DFT results

According to RPBE, the (10-14) surface of HfZrN2 (R-3m) (remark: on (10−14), O next to Hf, H to N) has a final-state energy E_FS for H2O dissociation (adjacent fragments, RPBE) of -0.50 eV. According to RPBE, a (11-1) slab of monoclinic Y2O2(O2) (C2/m) (remark: on (11−1), O next to Y, H to O) has a final-state energy E_FS for H2O dissociation (adjacent fragments, RPBE) of -0.46 eV. At the RPBE level, trigonal YZr2N3(01-12) surface (P-3m1) (remark: on (01−12), O next to Y, H to N) shows a final-state energy E_FS for H2O dissociation (adjacent fragments, RPBE) of -0.87 eV. At the RPBE level, tetragonal Co4Ni5(301) surface (I4/mmm) (remark: on (301), O next to Co and Ni, H to Co) shows a final-state energy E_FS for H2O dissociation (adjacent fragments, RPBE) of -0.29 eV. At the RPBE level, tetragonal LiCu3(112) surface (I4/mmm) (remark: on (112), O next to Cu and Li, H to Cu) shows a final-state energy E_FS for H2O dissociation (adjacent fragments, RPBE) of -0.70 eV. According to RPBE, orthorhombic Sc3TiN4(201) surface (Cmmm) (remark: on (201), O next to Sc, H to N) has a final-state energy E_FS for H2O dissociation (adjacent fragments, RPBE) of -0.59 eV. At the RPBE level, the (201) surface of MgTi3N4 (Cmmm) (remark: on (201), O next to Mg, H to N) shows a final-state energy E_FS for H2O dissociation (adjacent fragments, RPBE) of -0.15 eV. According to RPBE, orthorhombic La2Ir3Al5(010) surface (Ibam) (remark: on (010), O next to Al and La, H to Ir) has a final-state energy E_FS for H2O dissociation (adjacent fragments, RPBE) of -1.78 eV. According to RPBE, trigonal Mg7Hg2(11-20) surface (P-3m1) (remark: on (11−20), O next to Mg, H to Hg and Mg) has a final-state energy E_FS for H2O dissociation (adjacent fragments, RPBE) of -0.89 eV. At the RPBE level, orthorhombic ScHf2Sb(010) surface (Cmcm) (remark: on (010), next to Sc) shows a final-state energy E_FS for H2O dissociation (adjacent fragments, RPBE) of -1.47 eV. According to RPBE, a (110) slab of gupeiite (triiron silicide) (remark: on (110), next to Fe) has a final-state energy E_FS for H2O dissociation (adjacent fragments, RPBE) of -0.50 eV. At the RPBE level, hexagonal IrAl3(10-10) surface (P63/mmc) (remark: on (10−10), nearest to Al and Ir) shows a final-state energy E_FS for H2O dissociation (adjacent fragments, RPBE) of -1.20 eV.